Computed values

- homogeneous gas reaction in which Fe(CO)₄ oxidatively adds H₂ to afford FeH₂(CO)₄: PW6B95-D3(BJ) on a saddle from the learned potential OrbMol-v2 (remark: not checked against measurements; DFT didn't confirm this saddle) transition-state electronic energy relative to the separated reactants (triplet path) 169.4 kJ/mol
- free-standing (100) slab of antipolar orthorhombic (Pbca) Hf₀.₅Zr₀.₅O₂ with 6 cation layers, indexed on a 10.0 × 5.2 × 5.1 Å cell, Hf and Zr in alternate planes, with 1 H2O taken up on each face per 27 Å² cell: one-shot HSE06 on r2SCAN+rVV10 orbitals and geometries (remark: this method missed its lab check; sensitive to the arrangement of H; the k-mesh can miss a band edge) mean bulk-based ionization potential (IP) of the top and bottom surfaces 7.73 eV
- 4H-SiC, ruthenium dopant on a carbon site, 4H polytype, quasi-cubic (k) C site, neutral, 1e20 defects/cm³: r2SCAN + T-matrix and Boltzmann transport (remark: this method missed its lab check) κ_L (⊥ c, 300 K) 163 W/mK, lattice thermal conductivity along the c axis at room temperature 145 W/mK
- reaction C2H4* → 2 CH2* on Al-terminated θ-CuAl2(001): harmonic transition-state theory on RPBE//rev-vdW-DF2 (remark: the surface itself rearranges) log10 k_fwd (s⁻¹) at 200 °C -5.4, log10 k_fwd (s⁻¹) at 300 °C -2.1, log10 k_fwd (s⁻¹) at 400 °C 0.2, log10 of the reverse rate constant in s⁻¹ at 300 °C, per site at unit coverages -8.1, base-10 logarithm of the reactive sticking coefficient at 300 °C -13.1
- Ba-doped polar orthorhombic ZrO₂ (Pca2₁) with Ba on 3.12% of cation sites and charge-compensating vacancies on 1.56% of O sites, (111) film at +3% biaxial strain, one quasi-random Zr31BaO63 cell, uniform polarization reversal with the polar and spacer layers swapping roles: GGA-PBEsol (remark: not checked against measurements) activation barrier for ferroelectric switching 22.4 meV per formula unit, relative energy of the reversed state (initial state = 0, dopants not redistributed) 11.7 meV per formula unit, ½ΔP on switching, c-axis component 40.4 μC/cm2
- amorphous HfO2 with 6.7 OH per nm², reaction O-H* + HfCl4 → O-HfCl3* + HCl at a full inhibitor layer of hexanethiol (bound by HexSH + OH* → C6H13S* + H2O; 4.2 per nm²), 1.19 nm² cell, gas at 10 Pa: transition-state theory on ωB97M-V//r2SCAN+rVV10 (remark: not checked against measurements; from a constrained structure, not a true saddle; one patch of a glass that a learned potential made; the separated products may be too high; the true top may be higher; with estimated vibrations) lg(r_net / s⁻¹) per site, competing pathways excluded, T = 150 °C -4.7, lg(r_net / s⁻¹) per site, competing pathways excluded, T = 250 °C -4.0, lg(r_net / s⁻¹) per site, competing pathways excluded, T = 350 °C -3.6
- acac adlayer on Al/Co-terminated CoAl(110), 0.91 nm² cell, acac: acetylacetonate: rev-vdW-DF2 (remark: the program warned about an electronic state) work function Φ at 2.2 nm⁻² 3.78 eV, adsorbate Bader charge, averaged over the adlayer, at 2.2 adsorbates/nm² -1.91 e
- bare TiSi₂ (001) substrate (C54 phase), surface Ti atom (bonded to 8 Si, and to N of the adsorbate; 0.1 Å below the adsorbate-free surface's top heavy atom) beside reacted NO (split into N (on Si and Ti) and O (on Si and Ti)), coverage 0.64 per nm²: PBEsol ΔSCF on r2SCAN+rVV10 geometries (remark: its lab check passed, but had no case like this; the thin slab distorts; the surface is metastable, as it has a lower form; its calibration, in a metal, may not carry over; other products may be lower) binding energy E_b of the titanium 2p3/2 level with respect to the Fermi energy after calibration to one experimental line 453.78 eV